Computed values

We ran r²SCAN+rVV10 on the orthorhombic ordered Ge0.5Si0.5(210) surface [Pnma] and found that its surface energy is 1.5 J/m².